At the B3LYP-D4/C-PCM with no outer waters level, the uncharged aqueous species [Y(C2O4)(OH)(H2O)5] (dodecahedral, singlet, ligand bound by 2 carboxyl O; ligand, in any protonation state: oxalate) shows a shortest bond length from Y to the ligand's carboxyl O of 2.324 Å, a longest bond length from Y to the ligand's carboxyl O of 2.348 Å, a bond length from Y to hydroxide of 2.193 Å, a shortest bond length from Y to water of 2.448 Å and a longest bond length from Y to water of 2.499 Å.